Simulation summary

## Ag2BaSe4Si (I-42m)
HSE06 hybrid DFT results
m_e*: 0.18 m0

## As4Ga5Sb (I-4m2)
HISS results
m_e*: 0.08 m0

## BaNaO6ScW (F-43m)
r2SCAN meta-GGA results
remark: doubtful
m_e*: 0.64 m0

## AgO2Sc (P6_3/mmc), biaxially strained by +1% in the (0001) plane
vdW-DF-cx results
m_e*: 0.57 m0

## PtS3Se3Sn2 (P3m1)
SCAN+rVV10 results
m_e*: 0.42 m0

## HfS3SeZr (Cm)
rVV10 results
remark: doubtful
m_e*: 0.64 m0

## In2SMoO8 (Cmmm)
HSE06 hybrid DFT results
m_e*: 0.83 m0

## Ga3In3SSe5 (Cm)
r2SCAN+D3(BJ) results
m_e*: 0.16 m0

## MoN8Sc4W (F222)
MS-B86bl results
m_e*: 0.40 m0

## MgZnGa4O8 (R3m)
r2SCAN meta-GGA results
m_e*: 0.27 m0

## NbOsSb (F-43m)
DFT (PBEsol) results
remark: doubtful: the gap is so narrow that the bands may be inverted
m_e*: 0.28 m0

## AgKS2Zn (P2/c)
DFT-LDA results
m_e*: 0.34 m0